{"compound": "Si-H cleavage, SiH₂(GeH₃)-H cluster for SiGe, OH⁻ with N(CH₃)₄⁺, aqueous", "system": "associative route in 1 M pre-associated etchant with 3 extra explicit solvent waters", "method": "LC-ωPBE-D3(BJ)/SMD//B3LYP-D4", "remark": "this method missed its lab check", "Gibbs free energy of the reactant complex relative to the separated reactants at 25 °C [kJ mol⁻¹]": 23.5, "Gibbs free energy of the first transition state (Si-O bond formation) relative to the separated reactants at 25 °C [kJ mol⁻¹]": 48.2, "free energy of intermediate 1 (adduct) at 25 °C with respect to the separated reactants [kJ mol⁻¹]": 34.5, "relative free energy of TS2 at 25 °C (Si-H cleavage, separated reactants taken as zero) [kJ mol⁻¹]": 76.9, "relative free energy of the bond-cleaved second intermediate bearing a new group on its center (25 °C, sum of isolated reactants set to zero) [kJ mol⁻¹]": 53.3, "Gibbs energy ΔG of the post-reactive complex relative to the reactants at infinite separation (25 °C) [kJ mol⁻¹]": -52.8}